{"formula": "Ga4AlP2As3", "sg": "Imm2", "case": "-2.4% (010) biaxial strain", "xc": "PBEsol", "effective mass of electrons [m0]": 0.36}
{"formula": "Al2InAs3", "sg": "Cmc2_1", "case": "-0.75% uniaxial deformation along [001]", "xc": "r2SCAN", "computed electronic band gap [eV]": 1.74}